DFT results

compound, symmetry, functional, volumetric mass density [g/cm³], E_compound − E_competing phases [meV/atom], cohesive energy of the solid [eV/atom]
SrZr(BO₃)₂, "P3̄1c, No. 163", r2SCAN meta-GGA, 4.00, -4, 6.83